Calculated properties

DFT (PBEsol) predicts that Ge2SnSiO8 (P1) (-0.75% biaxial strain in the (001) plane) has an energy relative to the unstrained cell of 0.321 meV/atom and a mean in-plane stress, positive in tension of -0.388 GPa. DFT (PBEsol) gives IrNiGeSi (#26) (ε = -1.5% along [010], all other strain components zero) a mean distance to the nearest neighbour of 2.344 Å, a shortest distance from Ge to its first shell of neighbours of 2.335 Å and a longest distance from Ge to its first shell of neighbours of 2.756 Å. r2SCAN+rVV10 gives ScGe₂SbTe₅ (#156) (remark: doubtful: it includes the strain energy of another functional's geometry) a formation energy of -0.44 eV per atom. DFT (PBEsol) gives Mg2Zn3O5 (Imm2) an electron effective mass of 0.24 electron masses. DFT (PBEsol) gives ordered Ba₀.₅Sr₀.₅ZrO₃ (#123) (ε_biax = +2.4% in the (001) plane) (remark: doubtful) a hole mass (harmonic mean over directions) of 1.281 m_e. DFT (PBEsol) gives CaCu5-type LaNi₅ (#191) a spin polarisation near the Fermi level of -21.31 % and a largest spin moment on one atom of 0.306 μB. HSE06@PBE predicts that In3Al3P4As2 (Cm) has a calculated band gap of 2.18 eV. DFT (PBE) gives ordered Hf₀.₅Zr₀.₅NbO₄ (#8) (remark: doubtful) a density of states within about 0.4 eV of the Fermi level of 0.532 states/eV per atom. DFT-LDA gives ordered Sn₀.₂₅Ge₀.₁₂₅Si₀.₆₂₅ (#156) a density of states within about 0.2 eV of the Fermi level of 0.198 states/eV per atom. DFT-LDA gives Ag₉InSnSb (#99) (+2.4% [110] uniaxial strain) a density of states within about 0.4 eV of the Fermi level of 0.319 states/eV per atom. DFT (PBEsol) gives Sn (#225) (-2.4% [111] uniaxial strain) (remark: doubtful: the k-mesh, or the interpolation on it, may be too coarse) an energy relative to the unstrained cell of -2.601 meV/atom and a uniaxial stress, positive in tension of 0.553 GPa. DFT (PBEsol) gives LuAl₃ (#194) a volume of 18.1 Å³ per atom.